compound  case  theory  remark  result
first transition state in the aqueous cleavage of the Ge-Ge bond of Ge(OH)F2-GeH3 (a cluster model of germanium) by water  3 further explicit waters, in pure water, associative path; at this point: Ge-O forms and H transfer  ωB97M-V/SMD//B3LYP-D4  -  Ge(central)–Ge(leaving) Wiberg index 0.91; IAO charge on the central Ge atom 1.43 e; IAO partial charge of the leaving germanium atom 0.27 e; Wiberg bond index (WBI) for the incipient Ge–O bond 0.37
first transition state in the aqueous oxidation of the Ge-Ge bond of Ge(OH)3-GeH3 (a cluster model of germanium) by H2O2 with HCl  3 further explicit waters, etchant at 1 mol/L, its parts already together, multistep oxidation; at this point: Ge-Cl forms and Ge-Ge breaks  ωB97M-V/SMD//B3LYP-D4  -  Ge(central)–Ge(leaving) Wiberg index 0.71; IAO charge on the central Ge atom 1.20 e; IAO partial charge of the leaving germanium atom 0.41 e
second transition state in the aqueous oxidation of the Ge-Ge bond of Ge(OH)3-GeH3 (a cluster model of germanium) by H2O2 with F⁻  3 further explicit waters, etchant at 1 mol/L, its parts already together, multistep oxidation; at this point: Ge-O forms, Ge-Ge breaks, O-O breaks and 2 H transfers  ωB97M-V/SMD//B3LYP-D4  probably too high, as this functional overestimates saddles with a long O-O bond  Ge(central)–Ge(leaving) Wiberg index 0.60; IAO charge on the central Ge atom 1.46 e; IAO partial charge of the leaving germanium atom 0.22 e